Within PBEsol, V_Ta⁰ in tantalum cobalt silicide (Ta₄CoSi) (I422) (24-atom supercell, elemental reference states) is found to have an E_form of 3.95 eV.

Fᵢ⁰ in strontium copper nickel fluoride (SrCuNiF₆) (C2) (27-atom supercell, elemental reference states) was studied in r²SCAN+rVV10, where its E_form equals -1.21 eV.

Within PBEsol, v_V⁰ in tantalum vanadium nitride (Ta₃VN₄) (P-6m2) (32-atom supercell, elemental reference states) is found to have an E_form of 4.32 eV.

Pd_Ag⁰ in intermetallic ScPd₂AgGa₂ (P-3m1) (36-atom supercell, elemental reference states) was studied in mBEEF (remark: doubtful: it includes the strain energy of another functional's geometry), where its E_form equals -1.18 eV.

A neutral Sn vacancy (6-fold site) in Co3Sn4 (R-3m) (28-atom cell, Sn-rich) was studied in PET-OMat-S (machine-learned potential), where its E_form equals 2.87 eV.

Within PBEsol, V_K⁰ in KBrF₄ (I4/mcm) (24-atom supercell, elemental reference states) is found to have an E_form of 5.84 eV.

V_Pb⁰ in zirconium lead oxide (Zr₅Pb₃O) (P6₃/mcm) (36-atom supercell, elemental reference states) was studied in r²SCAN, where its E_form equals 2.71 eV.

Within PET-OMat-S (machine-learned potential), a neutral Ge vacancy (next to 3 Au and 1 Ge) in Ba4Au5Ge3 (Cm) (36-atom cell, from the pure elements) is found to have an E_form of 1.08 eV.

Within PET-MAD-S 1.6 (machine-learned potential), C_N⁰ (site 1 of 5) in Ta₅VCN₅ (P3m1) (48-atom supercell, elemental reference states) is found to have an E_form of 1.55 eV.

Within HSE06, V_Si⁰ (site 6 of 6) in tin silicide (SnSi₆) (C2/m) (supercell of 42 atoms, under tin-rich conditions) (remark: doubtful: it includes the strain energy of another functional's geometry) is found to have an E_form of 2.76 eV.

V_N⁰ in magnesium zirconium nitride (MgZr₃N) (Pm-3m) (35-atom supercell, elemental reference states) was studied in r²SCAN+rVV10+SOC (remark: doubtful: it includes the strain energy of another functional's geometry), where its E_form equals 4.78 eV.

Within r²SCAN, Ge_Si⁰ in Mg₂GeSi₂O₈ (C2/m) (26-atom supercell, elemental reference states) is found to have an E_form of 3.41 eV.

A neutral Mg vacancy (site 5 of 5) in Mg15Sb (P-6m2) (48-atom cell, Sb-rich) was studied in r²SCAN+rVV10 (remark: doubtful: it includes the strain energy of another functional's geometry), where its E_form equals 0.76 eV.

Within r²SCAN+rVV10, V_Pt⁰ (site 3 of 4) in intermetallic Zr₂NbPt₉ (P4/mmm) (24-atom supercell, elemental reference states) is found to have an E_form of 2.29 eV.

Mgᵢ⁰ in ordered Mg₀.₅Hg₀.₂₅Zn₀.₂₅Te (Pm) (32-atom supercell, elemental reference states) was studied in PBEsol, where its E_form equals -0.44 eV.

Within PBEsol, Al_Rh⁰ (site 1 of 3) in ordered LaRh₂Ga₁.₅Al₀.₅ (P-4m2) (30-atom supercell, elemental reference states) is found to have an E_form of 1.09 eV.

Within HSE06, a neutral C vacancy (site 3 of 5) in Si8C7Ge (Pmm2) (32-atom cell, from the pure elements) (remark: doubtful: it includes the strain energy of another functional's geometry) is found to have an E_form of 2.25 eV.

Within r²SCAN+SOC, Ge_Si⁰ (next to 2 Ge and 2 Si) in ordered Sn₀.₁₂₅Ge₀.₁₂₅Si₀.₇₅ (Amm2) (64-atom supercell, elemental reference states) (remark: doubtful: it includes the strain energy of another functional's geometry) is found to have an E_form of -0.08 eV.

Within PBEsol, a neutral C interstitial in TaPd6Te (P4/mmm) (32-atom cell, from the pure elements) is found to have an E_form of 2.46 eV.

Cᵢ⁰ in intermetallic CaBi (P4/mmm) (supercell of 32 atoms, under bismuth-rich conditions) was studied in HSE06 (remark: doubtful: it includes the strain energy of another functional's geometry), where its E_form equals 3.05 eV.

A neutral Te-on-Ti antisite (next to 6 Se) in Hf3Ti2Se9Te (P3m1) (45-atom cell, from the pure elements) was studied in mBEEF (remark: doubtful: it includes the strain energy of another functional's geometry), where its E_form equals 3.66 eV.

Within SevenNet-0 (machine-learned potential), V_O⁰ (next to 2 Sn and 1 Zr) in ordered Hf₀.₅Zr₀.₅SnO₄ (Pm) (24-atom supercell, elemental reference states) is found to have an E_form of 3.77 eV.

Within LDA, Ti_Sn⁰ in Ti₄SnC₂Se (P-6m2) (32-atom supercell, elemental reference states) (remark: doubtful: it includes the strain energy of another functional's geometry) is found to have an E_form of 1.77 eV.

Within r²SCAN, Ba_Pr⁰ in Ba₂PrSbO₆ (R-3) (40-atom supercell, elemental reference states) is found to have an E_form of 2.65 eV.

A neutral Zn vacancy (next to 2 Sc, 4 Y and 8 Zn) in YScZn6 (P4/mmm) (32-atom cell, from the pure elements) was studied in optPBE-vdW (remark: doubtful: it includes the strain energy of another functional's geometry), where its E_form equals 1.51 eV.

Yᵢ⁰ in intermetallic YRuIn₅ (P4/mmm) (28-atom supercell, elemental reference states) was studied in PET-OMat-S (machine-learned potential), where its E_form equals -0.42 eV.

Within vdW-DF2, a neutral Hf interstitial in Hf5S6Se2Te2 (Cm) (30-atom cell, from the pure elements) (remark: doubtful: it includes the strain energy of another functional's geometry) is found to have an E_form of 0.13 eV.

V_N⁰ in Ca₂NH (Fd-3m) (32-atom supercell, elemental reference states) was studied in LDA (remark: doubtful: it includes the strain energy of another functional's geometry), where its E_form equals 3.62 eV.

C_Mo⁰ in Ta₂MoSi₂C₅ (P3m1) (40-atom supercell, elemental reference states) was studied in PBEsol, where its E_form equals 2.20 eV.

V_Pt⁰ in intermetallic MgPtPdAg (Pmmm) (32-atom supercell, elemental reference states) was studied in r²SCAN-L (remark: doubtful: it includes the strain energy of another functional's geometry), where its E_form equals 1.33 eV.

Within PET-OMAD-S (machine-learned potential), a neutral Nb vacancy (site 2 of 5) in Nb12Al3Sn (Pmmm) (32-atom cell, from the pure elements) is found to have an E_form of 2.00 eV.

A neutral Pd vacancy in PtPdNi4 (F-43m) (24-atom cell, from the pure elements) was studied in PET-OMat-S (machine-learned potential), where its E_form equals 1.82 eV.